Computed values

Tl2CdZnF6 [P4/mmm], -1.2% biaxial strain in the (001) plane; r2SCAN+SOC; energy relative to the unstrained structure: 2.017 meV/atom; average in-plane stress (tensile positive): -1.763 GPa
LuSc$_3$S$_4$F$_4$ [I4mm], biaxially strained by +2.25% in the (110) plane, cell otherwise fixed; r2SCAN+SOC; energy relative to the unstrained structure: 11.56 meV/atom; average in-plane stress (tensile positive): 5.421 GPa
LuCuO$_2$ [P6$_3$/mmc], (10$\bar{1}$0) biaxial strain, ε = -0.5%; MS0; energy relative to the unstrained structure: 0.936 meV/atom; average in-plane stress (tensile positive): -1.426 GPa
CdZn$_2$HgSeTe$_3$ [Cm], (001) biaxial strain, ε = +2%; DFT (PBEsol); energy relative to the unstrained structure: 3.628 meV/atom; average in-plane stress (tensile positive): 0.969 GPa
TaWSe3S [Pm], -1.5% biaxial strain in the (001) plane; rVV10; energy relative to the unstrained structure: 6.766 meV/atom; average in-plane stress (tensile positive): -3.163 GPa
W$_2$ZnO$_4$ [Fd$\bar{3}$m], (111) biaxial strain, ε = -1.5%; PET-MAD-S 1.6 (machine-learned potential); energy relative to the unstrained structure: -0.108 meV/atom; average in-plane stress (tensile positive): 0.067 GPa
MgZn$_5$O$_6$ [P$\bar{3}$m1], uniaxial strain ε = -0.5% along [0001]; mBEEF; energy relative to the unstrained structure: -0.020 meV/atom; uniaxial stress (+ tensile, − compressive): -1.143 GPa
K$_3$HCl$_2$ [P$\bar{3}$m1], uniaxial strain ε = -0.75% along [11$\bar{2}$0]; DFT (r2SCAN); energy relative to the unstrained structure: 0.102 meV/atom; uniaxial stress (+ tensile, − compressive): -0.153 GPa
cubic GaAs, biaxially strained by +2% in the (110) plane, cell otherwise fixed; DFT (PBEsol); energy relative to the unstrained structure: 9.119 meV/atom; average in-plane stress (tensile positive): 3.103 GPa
Hf$_3$ZrO$_8$ [P$\bar{4}$m2], (100) biaxial strain, ε = -1.5%; TM; energy relative to the unstrained structure: 5.285 meV/atom; average in-plane stress (tensile positive): -4.934 GPa
BeHg$_4$Se$_5$ [I$\bar{4}$], (001) biaxial strain, ε = +1%; vdW-DF2; energy relative to the unstrained structure: 0.634 meV/atom; average in-plane stress (tensile positive): 0.339 GPa
CoAsS [Pmn2$_1$], strained +3.6% in shear between [010] and [001]; CHGNet 0.3.0 (machine-learned potential); energy relative to the unstrained structure: 2.058 meV/atom; τ: 1.123 GPa
AlN [Fm$\bar{3}$m], (001) biaxial strain, ε = -3.6%; DFT (r2SCAN); energy relative to the unstrained structure: 39.13 meV/atom; average in-plane stress (tensile positive): -22.87 GPa
ZnZrF$_6$ [R$\bar{3}$], +1.6% uniaxial deformation along [0001], cell otherwise fixed; PET-OMAD-S (machine-learned potential); energy relative to the unstrained structure: 1.090 meV/atom; uniaxial stress (+ tensile, − compressive): 0.478 GPa
Bi2O2Te [I4/mmm], -0.8% biaxial strain in the (110) plane; DFT (r2SCAN); energy relative to the unstrained structure: 1.273 meV/atom; average in-plane stress (tensile positive): -1.282 GPa
chalcopyrite CuInS$_2$ [I$\bar{4}$2d], (001) biaxial strain, ε = +3%; SOGGA; energy relative to the unstrained structure: 7.473 meV/atom; average in-plane stress (tensile positive): 1.967 GPa
BaSeBr [Immm], -3% uniaxial strain along [010]; DFT (r2SCAN); energy relative to the unstrained structure: 2.460 meV/atom; uniaxial stress (+ tensile, − compressive): -0.729 GPa
Ca2NI [P63/mmc], +3% biaxial strain in the (10-10) plane; r2SCAN+D3(BJ)-ATM; energy relative to the unstrained structure: 14.17 meV/atom; average in-plane stress (tensile positive): 3.198 GPa
In$_3$AsS$_3$ [Cm], uniaxial strain ε = +3% along [001]; AM05; energy relative to the unstrained structure: 3.566 meV/atom; uniaxial stress (+ tensile, − compressive): 1.335 GPa
SiSSe [Ima2], +2% biaxial strain in the (010) plane; PET-OMAD-S+D3(BJ) (machine-learned potential) (remark: doubtful: it relaxed to a cell whose proportions differ from the given one's by over 8%); energy relative to the unstrained structure: 2.997 meV/atom; average in-plane stress (tensile positive): 0.883 GPa
ZrSHCl [R3m], uniaxial strain ε = +1.2% along [1$\bar{1}$00]; DFT (LDA); energy relative to the unstrained structure: 1.285 meV/atom; uniaxial stress (+ tensile, − compressive): 2.149 GPa
MgCN$_2$ [P6$_3$/mmc], strained +2.25% in shear between [1$\bar{1}$00] and [0001]; MACE-MPA-0 (machine-learned potential); energy relative to the unstrained structure: 0.190 meV/atom; τ: 0.243 GPa
Hf2SnSSe5 [Cm], +3% uniaxial strain along [010]; vdW-DF2; energy relative to the unstrained structure: 6.070 meV/atom; uniaxial stress (+ tensile, − compressive): 2.283 GPa
Al$_2$PSb [R3m], (10$\bar{1}$0) biaxial strain, ε = -3%; DFT (PBEsol); energy relative to the unstrained structure: 18.91 meV/atom; average in-plane stress (tensile positive): -4.129 GPa
cadmoselite (CdSe), (11$\bar{2}$0) biaxial strain, ε = +1.6%; Stillinger-Weber (force field); energy relative to the unstrained structure: 4.711 meV/atom; average in-plane stress (tensile positive): 1.666 GPa
TaW$_3$Mo$_4$ [Pmmm], (100) biaxial strain, ε = +0.75%; PET-OMat-S (machine-learned potential); energy relative to the unstrained structure: 2.811 meV/atom; average in-plane stress (tensile positive): 3.652 GPa
palmierite-type Ba$_3$Nb$_2$O$_8$, biaxially strained by -3% in the (10$\bar{1}$0) plane, cell otherwise fixed; r2SCAN+rVV10; energy relative to the unstrained structure: 22.67 meV/atom; average in-plane stress (tensile positive): -7.645 GPa
ZnAl$_2$SnO$_6$ [P$\bar{3}$m1], (0001) biaxial strain, ε = +1.6%; vdW-DF2; energy relative to the unstrained structure: 5.584 meV/atom; average in-plane stress (tensile positive): 4.522 GPa
chalcopyrite-type CuPN$_2$, +2.4% uniaxial deformation along [001], cell otherwise fixed; AM05; energy relative to the unstrained structure: 5.786 meV/atom; uniaxial stress (+ tensile, − compressive): 7.929 GPa
Al$_3$NAs$_2$ [I$\bar{4}$m2], uniaxial strain ε = +1.5% along [110]; AM05; energy relative to the unstrained structure: 1.458 meV/atom; uniaxial stress (+ tensile, − compressive): 1.804 GPa
RhAsSe [P213], -1.5% biaxial strain in the (111) plane; DFT (PBEsol); energy relative to the unstrained structure: 6.807 meV/atom; average in-plane stress (tensile positive): -4.302 GPa
SrZnO$_2$ [R$\bar{3}$m], (0001) biaxial strain, ε = -1.2%; PBEsol+D3(BJ); energy relative to the unstrained structure: 1.753 meV/atom; average in-plane stress (tensile positive): -1.157 GPa